We ran transition-state theory on HSE06-D3(BJ)//r2SCAN+rVV10 on the etch step (*Ge)2(*GeH)GeH + CF2(g) → (*Ge)(*GeH)GeH-CF2-*Ge (CF2 inserting into the Ge-Ge back bond) on Ge(100)(2×1) with two H atoms per dimer (one on each Ge) (computational cell spanning 1.28 nm² in the surface plane) (remark: r2SCAN+rVV10 missed its lab check on barriers) and found that its log10 reaction rate (s⁻¹ per free site, from gas, 1 Torr, 25 °C) is -7.3, its log10 reaction rate (s⁻¹ per free site, from gas, 1 Torr, 250 °C) is -3.8, its log10 reaction rate (s⁻¹ per free site, from gas, 1 Torr, 600 °C) is -1.7, its log₁₀[k(25 °C)/s⁻¹] for reaction from the adsorbed complex is 0.8 and its log₁₀[k(250 °C)/s⁻¹] for reaction from the adsorbed complex is 5.2.
When the etch step (*O)2(*S)SiF + CH3F(g) → (*O)2SiF2 + *S(CH3) (CH3F breaking the Si-S back bond; S in place of one of the site's O neighbours) on α-cristobalite SiO2(101) slab terminated by 4.9 single Si–OH groups per nm² of surface (computational cell spanning 1.63 nm² in the surface plane) is calculated with transition-state theory on r2SCAN+rVV10 (remark: this method missed its lab check on barriers), the log10 reaction rate (s⁻¹ per free site, from gas, 1 Torr, 25 °C) is -22.2, the log10 reaction rate (s⁻¹ per free site, from gas, 1 Torr, 250 °C) is -12.0, the log10 reaction rate (s⁻¹ per free site, from gas, 1 Torr, 600 °C) is -6.3, the log₁₀[k(25 °C)/s⁻¹] for reaction from the adsorbed complex is -18.9, the log₁₀[k(250 °C)/s⁻¹] for reaction from the adsorbed complex is -6.2 and the log₁₀[k(600 °C)/s⁻¹] for reaction from the adsorbed complex is 0.6.